Computed values

When the (010) surface plane of NiCuAl (#63) (t_film = 5.9 Å) is calculated with DFT (r2SCAN), the mean nearest-neighbour distance is 2.453 Å, the extent of the slab's atomic coordinates along the surface normal is 4.125 Å and the minimum nearest-neighbour distance is 2.443 Å.
When FeCo₃Ga₂ (#123) is calculated with HSE12s, the theoretical band gap is 0.00 eV.
When orthorhombic perovskite barium titanate is calculated with DFT (PBEsol), the theoretical band gap is 2.08 eV. Measurements on BaTiO3 (P4mm) find a band gap of 3.3 eV.
We ran DFT (LDA) on hafnium germanate (HfGeO₄) (#141) and found that its orientationally averaged effective hole mass (harmonic average) is 2.270 m_e.